| compound | space group | case | functional | remark | result |
|---|---|---|---|---|---|
| zinc-blende ZnSe | F-43m | complex formed by interstitial hydrogen and a selenium vacancy | hybrid DFT (HSE06) | - | charge-state transition level (+1/-1) referenced to the VBM 2.02 eV; charge-state transition level (+1/-1) under the CBM 0.39 eV |
| LuO6Y3 | C2 | nickel incorporated on the lutetium sublattice, 2a position with (x, y, z) = (0, 0, 0) | r2SCAN with HSE06 band edges | further charges may be stable | charge-state transition level (+3/+1) referenced to the VBM 0.61 eV; charge-state transition level (+3/+1) under the CBM 4.98 eV; charge-state transition level (+1/0) referenced to the VBM 1.22 eV; charge-state transition level (+1/0) under the CBM 4.37 eV; charge-state transition level (0/-1) referenced to the VBM 1.85 eV; charge-state transition level (0/-1) under the CBM 3.74 eV |
| copper aluminum ditelluride | I-42d | tellurium vacancy | DD-RSH-CAM | further charges may be stable | charge-state transition level (+2/0) referenced to the VBM 0.27 eV; charge-state transition level (+2/0) under the CBM 2.31 eV; charge-state transition level (0/-2) referenced to the VBM 1.58 eV; charge-state transition level (0/-2) under the CBM 0.99 eV |
| strontium stannate | Cmcm | lithium incorporated on the strontium sublattice | r2SCAN with HSE06 band edges | further charges may be stable | charge-state transition level (0/-1) referenced to the VBM 1.11 eV; charge-state transition level (0/-1) under the CBM 3.02 eV |